| compound | space group | theory | mass density [g/cm³] | energy relative to competing phases [meV/atom] | cohesive energy [eV/atom] | DOS at E<sub>F</sub> [per eV per atom] |
|---|---|---|---|---|---|---|
| MnPdAs | Pnma | r²SCAN | 8.16 | 30 | 3.83 | 0.25 |